- ordered Mg0.5Zn0.5O [#26], Y replacing Zn (Y_Zn), ordered alloy: HSE shortest Y–O bond length, q = +1 2.11 Å, displacement of Y from the lattice site in charge state +1 0.12 Å
- trigonal lithium metaniobate, Y replacing Nb (Y_Nb): HSE (remark: this charge state isn't settled) shortest Y–O bond length, q = 0 2.14 Å, displacement of Y from the lattice site in charge state 0 0.01 Å